Calculated properties

Ca$_{2}$Ba$_{2}$P$_{2}$Se (I4/mmm)
functional: r²SCAN+rVV10
avg. Bader vol. (Ba): 32.9 Å3
avg. Bader vol. (Ca): 14.6 Å3
avg. Bader vol. (P): 51.4 Å3
avg. Bader vol. (Se): 31.2 Å3